{"formula": "La3ScZn4", "sg": "P4/mmm", "case": "(110) surface, slab thickness = 12.3 Å", "xc": "PBEsol", "electronic density of states near the Fermi level (within about 0.2 eV) [states/eV per atom]": 1.012}
{"formula": "BaLaCuS3", "sg": "P21/m", "xc": "AM05", "remark": "doubtful: it includes the strain energy of another functional's geometry", "E_form [eV atom⁻¹]": -1.74}
{"formula": "Fe6CoPt2Ni", "sg": "P4mm", "xc": "HSE06", "remark": "doubtful: it includes the strain energy of another functional's geometry", "E_form [eV atom⁻¹]": -0.32}
{"formula": "CaTiF5", "sg": "C2/c", "case": "substitutional Pb on the Ti site, x_Pb = 16.7%", "xc": "r2SCAN+rVV10", "cell spin magnetic moment [μB]": 4}
{"formula": "Li4CuNBr2", "sg": "Immm", "case": "(100) surface, slab thickness = 3.6 Å", "xc": "r2SCAN", "CBM depth below vacuum [eV]": 2.64}
{"formula": "NaHgSe", "sg": "C2/m", "xc": "r2SCAN-L", "remark": "doubtful: it includes the strain energy of another functional's geometry", "E_form [eV atom⁻¹]": -0.65}
{"formula": "Au3In", "sg": "Pm-3m", "case": "neutral In on the Au site, calculated in a cell of 32 atoms", "xc": "r2SCAN", "average nearest-neighbor outward relaxation at the defect site [Å]": 0.015, "largest atomic shift in the host crystal [Å]": 0.125}
{"formula": "Sr2SnO2S2", "sg": "C2/m", "case": "(010) surface, slab thickness = 9.5 Å", "xc": "HSE06", "CBM depth below vacuum [eV]": 1.56}